First-principles data

Task: estimate the HSE06 on r²SCAN geometries result for an In atom (bonded to 5 O at 2.05 to 2.25 Å) in amorphous InGaZnO4 (defect-free, quenched sample 5) (remark: such values missed their lab check, which had only other elements; a learned potential made the glass).
Answer: ¹¹⁵In NQCC (C_Q) -186 MHz